Simulation summary

formula & symmetry & case & functional & remark & result \\
\hline
GaAl3N4 & Pmn21 & holes & HSE06 + spin-orbit coupling & - & maximum S²σ/τ at room temperature for abs(S) ≥ 100 μV/K 8.3 ×10¹⁰ W/(m K² s) \\
CrZnMg$_2$N$_4$ & #121 & - & r²SCAN & - & high-frequency relative permittivity 6.44; ionic dielectric constant 7.51; RI 2.54; optical anisotropy Δn 0.329; electronic zero-frequency reflectivity R(0) 0.189; high-frequency polarizability α$_∞$ 14.4 Å³ per formula unit \\
GeSbSe & #52 & - & r²SCAN and r²SCAN+rVV10 & - & ε$_s$ 13 \\
HfSnS3 & Pnma & holes & r²SCAN + spin-orbit coupling & The undoped crystal's own electrons and holes change the coefficient by 10 μV/K or more up to 10¹⁸ per cm³ at 900 K, and the second set's often at heavier doping and lower temperature too. Those values hang on the gap, and on giving electrons and holes the same relaxation time. r2SCAN usually makes a gap too narrow. HSE06 gives these bands a gap of 1.67 eV & thermoelectric power at 600 K and a carrier density of 1e+18 cm⁻³ 590 uV/K; thermoelectric power at 600 K and a carrier density of 1e+19 cm⁻³ 393 uV/K; thermoelectric power at 600 K and a carrier density of 1e+20 cm⁻³ 203 uV/K; thermoelectric power at 600 K and a carrier density of 1e+21 cm⁻³ 56 uV/K \\